crystal & space group & case & theory & remark & result \\
\hline
LuSi$_2$NbO$_8$ & #82 & - & r2SCAN & - & formation energy from the elements -3.11 eV/atom \\
TiCo3Ga4 & P4/mmm & on the lattice of MnCo3Ga4 & PBEsol+SOC & doubtful: a control may not isolate what it is meant to, or may not be quite as described & density of states within about 0.2 eV of the Fermi energy 0.651 states/eV per atom \\
GaAs & P63/mmc & - & PBEsol & - & density of states within about 0.2 eV of the Fermi energy 0.420 states/eV per atom; Drude ħω_p (rms average over x, y and z) 7.436 eV; ω$_p$ (basal plane) 7.423 eV; Drude plasma energy ħω_p along the c axis 7.462 eV; orientation-averaged ρλ product 9.328 10⁻¹⁶ Ω m²; ρλ perpendicular to the c-axis 8.994 10⁻¹⁶ Ω m² \\
Sr2MgP2 & Cmc21 & - & PET-MAD-S 1.6+D3(BJ) (machine-learned potential) & - & bulk modulus B 47 GPa \\
Pb$_2$LaNbO$_6$ & #87 & - & vdW-DF & - & conduction-band effective mass 0.35 m_e \\
GaB$_3$Sb$_2$As$_2$ & #8 & under uniaxial strain of +2% in the [010] direction & PBEsol & - & lowest zone-centre optic mode frequency (negative when imaginary) 20.29 cm⁻¹ \\
CoAsO4 & C2/m & -1.2% biaxial strain in the (100) plane & rVV10 & - & volume 10.5 Å^3/atom \\
TaAuAl & #194 & - & r²SCAN+SOC & - & density of states within about 0.2 eV of the Fermi energy 0.609 states/eV per atom \\
Sc$_2$RuCd$_2$ & #139 & - & PBEsol+DMFT & - & maximum PM-phase persistent d-shell moment 0.060 Bohr magnetons; largest instantaneous d-shell magnetic moment 1.446 Bohr magnetons; quasi-particle mass in units of the bare band mass 1.034 \\
AsSeBr & #11 & - & rev-vdW-DF2 & - & conduction-band effective mass 0.23 m_e \\
Mg$_3$ZnO$_4$ & #47 & pressure: 4 GPa & r2SCAN & - & a 2.963 Å; unit cell dimension b 4.183 Å; unit-cell parameter c 5.919 Å; D$_{calc}$ 4.578 g cm⁻³; average nearest-neighbor distance ⟨d$_{NN}$⟩ 2.082 Å; d$_{min}$(Mg–first shell) 2.067 Å \\
Nb$_2$GaAl$_3$ & #166 & - & r2SCAN & - & density of states within about 0.2 eV of the Fermi energy 0.555 states/eV per atom \\